Calculated properties

Crystal	Space group	Theory	Remark	Formation energy [eV/atom]
Fe$_3$CoSn$_8$	P422, tetragonal	PBEsol	not the ground state; doubtful: the cell isn't fully relaxed	-0.1